DFT results

[PET-OMAD-S (machine-learned potential)] LaHg₂ (P6/mmm) (remark: without LO-TO splitting): top zone-centre optical mode = 108 cm⁻¹
[PET-OMat-S (machine-learned potential)] TaSiC2 (R3m): C44 = 54.26 GPa, ν (Hill average) = 0.301, longitudinal sound velocity vl (polycrystalline) = 6.312 km s⁻¹, shear sound speed (polycrystalline) = 3.368 km s⁻¹, Debye temperature from elastic constants = 483.9 K